First-principles data

single Au atom adsorbed at a close-packed step of Al(100) by r²SCAN+rVV10 => distance to the nearest Al atom (at the step's foot) 2.51 Å, magnitude of its Hirshfeld spin moment (at the step's foot) 0.00 μB